Simulation summary

Crystal  Space group  Method  Remark  Result
tetragonal K3Re2NCl10  I4/mmm  r2SCAN+rVV10  -  per-atom electron population of the occupied Cl(3p) states 5.4; chlorine 3p band centre (filled states only, valence band top at zero) -2.46 eV
monoclinic Mn(NH3)2Cl2  C2/m  r2SCAN+U+rVV10  -  absolute value of eQV_zz/h at the nitrogen nucleus 2.92 MHz; highest nuclear quadrupole resonance frequency of nitrogen 2.23 MHz; EFG tensor eigenvalue V_zz for Cl -4.80 ×10²¹ V/m²; electric field gradient asymmetry η at the chlorine nucleus 0.30; absolute value of eQV_zz/h at the chlorine nucleus 9.47 MHz; highest nuclear quadrupole resonance frequency of chlorine 4.81 MHz
rhombohedral NaPu2Br6  R3  r2SCAN+U  -  mean Bader effective charge Q_B of Na 0.88 e; mean Bader effective charge Q_B of Pu 1.75 e; mean Bader effective charge Q_B of Br -0.73 e
orthorhombic ScFe3B4  Cmcm  r²SCAN  -  per-atom electron population of the occupied Sc(3d) states 1.9; mean energy of the filled scandium 3d states measured from the Fermi level -2.77 eV; per-atom electron population of the occupied Fe(3d) states 6.8; mean energy of the filled iron 3d states measured from the Fermi level -2.40 eV; per-atom electron population of the occupied B(2p) states 2.5; mean energy of the filled boron 2p states measured from the Fermi level -4.61 eV
orthorhombic ordered Zr0.5Ti0.5AsTe  Imm2  r²SCAN  -  average volume per atom 21.7 Å³ per atom
Nb2NiPt9  P4/mmm  r²SCAN  -  DOS at the Fermi level 0.49 per eV per atom
trigonal LaZnAlGe2  P3m1  r²SCAN  -  ħω_p 1.61 eV; rms electron group velocity at E_F 4.75 ×10⁵ m/s; figure of merit ρ_0λ 95.2 ×10⁻¹⁶ Ω m²; minimum plasma frequency 1.59 eV; maximum Drude plasma frequency 1.65 eV; ρλ along the most favorable axis 90.6 ×10⁻¹⁶ Ω m²
tetragonal ordered Sr0.5Ca2.5Zn2  P4/mmm  r²SCAN  -  optical reflectivity R at 450 nm 52 %; optical reflectivity R at 550 nm 58 %; optical reflectivity R at 633 nm 65 %; optical reflectivity R at 650 nm 68 %
rhombohedral MnTiS3  R-3  r²SCAN  -  per-atom electron population of the occupied Mn(3d) states 5.3; manganese 3d band centre (filled states only, valence band top at zero) -2.94 eV; per-atom electron population of the occupied Ti(3d) states 2.6; titanium 3d band centre (filled states only, valence band top at zero) -3.05 eV; per-atom electron population of the occupied S(3p) states 4.8; sulfur 3p band centre (filled states only, valence band top at zero) -3.10 eV
PdZr6N4  Cmcm  r²SCAN  -  interband contribution to ε_2 at 0.5 eV 94; interband contribution to ε_2 at 0.75 eV 56; interband contribution to ε_2 at 1 eV 38; interband contribution to ε_2 at 1.25 eV 29; interband contribution to ε_2 at 1.5 eV 24; interband contribution to ε_2 at 2 eV 17
Ag5Ga  C2/m  r²SCAN  -  E_f 0.00 eV atom⁻¹
La8As3NTe4  R-3m  r2SCAN+rVV10  -  interband contribution to ε_2 at 3 eV 6.3; interband contribution to ε_2 at 5 eV 8.9
monoclinic CrTi2Se6  C2/m  r2SCAN+rVV10  -  C44 24.2 GPa; C55 23.0 GPa; C66 18.6 GPa; C15 12.8 GPa; C25 1.0 GPa; C35 21.3 GPa
Tl5GeTe4Br2  Amm2  r2SCAN+rVV10  -  E_f -0.40 eV atom⁻¹
rhombohedral Sc4Ni2ZnGa  R-3m  r²SCAN  -  C11 166 GPa; C12 70.5 GPa; C13 62.9 GPa; C33 174 GPa; C44 42.6 GPa; C14 -10.2 GPa
monoclinic ordered ScPtSb0.5As0.5  Pm  r²SCAN  -  shear modulus G 54.6 GPa; Young modulus 143 GPa; Poisson's ratio 0.31; mass density 9.22 g/cm3; bulk modulus B 126 GPa; A^U 0.23
RbTlBr2  P4/mmm  r2SCAN + SOC  -  magnitude of the valence-band spin splitting 0.00 meV; valence-band linear Rashba/Dresselhaus spin-splitting coefficient 0.00 eV Å; conduction-electron spin splitting 0.00 meV; spin-splitting coefficient α_CB 0.00 eV Å
rhombohedral Rb2Nb6VCl18  R-3  r2SCAN+U  -  site-projected magnetic moment of V 2.55 Bohr magnetons
monoclinic K2Li2NpSe4  C2/m  r2SCAN+rVV10  -  E_f -1.56 eV atom⁻¹
BaSrHf2O6  I-42m  r2SCAN shifted to the HSE06 gap  -  static index of refraction (electronic only) 1.99; electronic dielectric constant 3.95; RI at 589 nm 2.02; optical birefringence (λ → ∞) 0.013; birefringence at a wavelength of 589 nm 0.014; ν_d 43
rhombohedral PmCl2F  R3m  HSE06  4f levels left out  computed smallest direct gap 5.87 eV
KFeCl4  Pnna  r2SCAN+U+rVV10  -  E_f -1.49 eV atom⁻¹
orthorhombic La3Ir2Pd2Si4  Immm  r²SCAN  -  bulk elastic modulus 128 GPa
CaPdAl11  C2/m  r²SCAN  -  per-atom electron population of the occupied Pd(4d) states 9.3; mean energy of the filled palladium 4d states measured from the Fermi level -4.65 eV; per-atom electron population of the occupied Al(3p) states 2.2; mean energy of the filled aluminum 3p states measured from the Fermi level -4.28 eV